At the r2SCAN ΔSCF level, a Ga atom (neighbours O at 1.84, 1.88, 2.05 and 2.08 Å; H at 1.63 Å; nearest metal Zn at 2.89 Å; 1.63 Å from the defect) at an O vacancy holding two H (charge 0; as two H on metals; the missing O was bonded to 2 Ga and 2 Zn; nearest metals Zn at 1.9 Å, Ga at 2.0 Å, Ga at 2.1 Å, Zn at 2.4 Å and Zn at 3.4 Å) in amorphous indium gallium zinc oxide with an atomic ratio of In:Ga:Zn = 1:3:2 (remark: not checked against measurements; a learned potential made the glass) shows a core-level Ga 2p binding-energy shift (relative to its element's mean in the defect-free film) of -0.10 eV. According to HSE06 ΔSCF on r2SCAN geometries, a Ga atom (neighbours O at 1.84, 1.84 and 1.85 Å; H at 1.63 Å; nearest metal In at 3.04 Å; 1.63 Å from the defect) at an O vacancy holding one H (charge +1; as H on metal; the missing O was bonded to 1 In, 2 Ga and 1 Zn; nearest metals Ga at 1.9 Å, In at 2.4 Å, Zn at 2.5 Å, Ga at 2.6 Å and Ga at 3.5 Å) in amorphous indium gallium zinc oxide with an atomic ratio of In:Ga:Zn = 3:2:1 (remark: not checked against measurements; a learned potential made the glass; without the cell's charged background, about 0.2 eV higher per unit of positive charge) has a core-level Ga 2p binding-energy shift (relative to its element's mean in the defect-free film) of 0.36 eV. At the PBEsol ΔSCF on HSE06 geometries level, a Ga atom (bonded to 3 N at 1.88 to 1.89 Å; 2.3 Å from the defect's centre; 1.1 Å into the Al0.25Ga0.75N from the interface at the metal face (0001) of Al0.25Ga0.75N) at an N vacancy (charge +3; 1.2 Å into the amorphous Si3N4 from the interface at the metal face (0001) of Al0.25Ga0.75N) in a stack of Si3N4 on the polar faces of Al0.25Ga0.75N (remark: atoms' shifts narrowly missed their lab check; one small model of the interface) shows a core-level Ga 2p binding-energy shift (relative to the same atom without the defect) of 1.80 eV, an initial-state part of the Ga 2p shift (relative to the same atom without the defect) of 1.95 eV and a final-state (screening) part of the Ga 2p shift (relative to the same atom without the defect) of -0.15 eV. At the PBEsol ΔSCF on r2SCAN geometries level, Hg on Ga's site in CuAu-I ordered InGaAs2 (space group P-4m2) (In and Ga in alternate (001) planes (the real alloy is mostly random), charge -1, atom: Ga with 4 As at 2.42 to 2.49 Å, 4.2 Å from the defect) (remark: such values missed their lab check, which had only other elements; one k-point can split like atoms by about 0.3 eV) shows a core-level Ga 2p binding-energy shift (relative to the perfect crystal) of -0.26 eV. At the HSE06 ΔSCF on r2SCAN geometries level, a Ga atom (neighbours O at 1.87, 1.90, 2.04 and 2.04 Å; H at 1.66 Å; nearest metal Zn at 2.96 Å; 1.66 Å from the defect) at interstitial H (charge -1; as H on metal; nearest metals Ga at 1.7 Å, Zn at 1.7 Å, Ga at 2.6 Å, Zn at 2.9 Å and Zn at 3.3 Å) in a-GaZnO (Ga:Zn = 1:2) (remark: not checked against measurements; a learned potential made the glass; usually not the lowest form at this charge; without the cell's charged background, about 0.2 eV higher per unit of positive charge) shows a core-level Ga 2p binding-energy shift (relative to its element's mean in the defect-free film) of 0.14 eV. At the HSE06 ΔSCF on r2SCAN geometries level, a Ga atom (with a share of the trapped electrons; neighbours O at 1.89, 1.91, 2.08 and 2.08 Å; nearest metal In at 2.66 Å; 1.85 Å from the defect) at an O vacancy (charge 0; the missing O was bonded to 1 In and 2 Ga; nearest metals In at 1.8 Å, Ga at 1.8 Å, Ga at 2.7 Å, Ga at 3.0 Å and In at 3.6 Å) in amorphous In-Ga oxide (In:Ga = 2:1) (remark: not checked against measurements; a learned potential made the glass; the structure isn't a minimum in HSE06; it may ionize in a larger cell) shows a core-level Ga 2p binding-energy shift (relative to its element's mean in the defect-free film) of -0.63 eV. At the HSE06 ΔSCF level, a Ga atom (bonded to 5 O at 1.85 to 2.14 Å; 3.0 Å from the defect's centre; 6.2 Å into the amorphous In3GaZn2O8 from the interface) at an O vacancy (charge +2; 6.8 Å into the amorphous In3GaZn2O8 from the interface) in a stack of amorphous Al2O3 on amorphous In3GaZn2O8 (remark: atoms' shifts narrowly missed their lab check; one small model of the interface; includes a wider rearrangement of the stack; an unsure alignment) shows a core-level Ga 2p binding-energy shift (relative to the mean line inside the amorphous In3GaZn2O8 without the defect) of 0.22 eV. At the r2SCAN ΔSCF level, a Ga atom (with a share of the trapped electrons; neighbours O at 1.84, 1.92 and 1.95 Å; nearest metal Ga at 2.47 Å; 1.65 Å from the defect) at an O vacancy with one H 2.8 Å away (charge -1; as H on metal; the missing O was bonded to 3 Ga; the metals nearest to the vacant site are Ga at 1.5 Å, Ga at 1.6 Å, Ga at 2.3 Å, Ga at 2.9 Å and Ga at 3.1 Å) in amorphous Ga-Zn oxide (Ga:Zn = 5:1) (remark: not checked against measurements; a learned potential made the glass; metals trap two of the electrons; without the cell's charged background, about 0.2 eV higher per unit of positive charge) shows a core-level Ga 2p binding-energy shift (relative to its element's mean in the defect-free film) of -0.83 eV. At the HSE06 ΔSCF on r2SCAN geometries level, a Ga atom (neighbours O at 1.81, 1.86, 1.86 and 1.87 Å; nearest metal Zn at 2.73 Å) in a-GaZnO (Ga:Zn = 1:5) (pristine, quenched model 6) (remark: not checked against measurements; a learned potential made the glass) shows a core-level Ga 2p binding-energy shift (relative to its element's mean in the defect-free film) of 0.08 eV. At the r2SCAN ΔSCF level, a Ga atom (neighbours O at 1.79, 1.83, 1.89 and 1.93 Å; nearest metal Zn at 3.16 Å; 2.5 Å from the defect) at interstitial H (charge +1; as a hydroxyl; nearest metals Ga at 2.5 Å, Zn at 2.6 Å, In at 3.0 Å, Zn at 3.0 Å and Zn at 3.1 Å) in amorphous indium gallium zinc oxide with an atomic ratio of In:Ga:Zn = 1:3:6 (remark: not checked against measurements; a learned potential made the glass; without the cell's charged background, about 0.2 eV higher per unit of positive charge) shows a core-level Ga 2p binding-energy shift (relative to its element's mean in the defect-free film) of 0.44 eV. According to HSE06 ΔSCF on r2SCAN geometries, the metal atom (of those within 4 Å) whose 1s level changes most at interstitial H (charge +1) in amorphous indium gallium zinc oxide with an atomic ratio of In:Ga:Zn = 2:1:1 (remark: not checked against measurements; a learned potential made the glass; without the cell's charged background, about 0.2 eV higher per unit of positive charge; some sites include a lasting rearrangement of the glass) has a core-level Ga 2p binding-energy shift (relative to its element's mean in the defect-free film, mean over 7 sites where that is Ga) of 0.29 eV, a core-level Ga 2p binding-energy shift (relative to its element's mean in the defect-free film, lowest of 7 sites where that is Ga) of -0.04 eV, a core-level Ga 2p binding-energy shift (relative to its element's mean in the defect-free film, highest of 7 sites where that is Ga) of 0.82 eV, a core-level In 3d binding-energy shift (relative to its element's mean in the defect-free film, mean over 19 sites where that is In) of 0.21 eV, a core-level In 3d binding-energy shift (relative to its element's mean in the defect-free film, lowest of 19 sites where that is In) of -0.20 eV and a core-level In 3d binding-energy shift (relative to its element's mean in the defect-free film, highest of 19 sites where that is In) of 0.69 eV. According to LAK ΔSCF on r2SCAN geometries, a Ga atom (neighbours O at 1.90, 1.93 and 1.99 Å; H at 1.51 Å; nearest metal Ga at 2.94 Å; 1.51 Å from the defect) at an O vacancy holding one H (charge +1; as H on metal; the missing O was bonded to 3 Ga; nearest metals Ga at 1.6 Å, Ga at 2.8 Å, Ga at 3.0 Å, Ga at 3.1 Å and Ga at 3.3 Å) in amorphous-phase Ga2O3 (remark: not checked against measurements; a learned potential made the glass; without the cell's charged background, about 0.2 eV higher per unit of positive charge) has a core-level Ga 2p binding-energy shift (relative to its element's mean in the defect-free film) of 0.40 eV.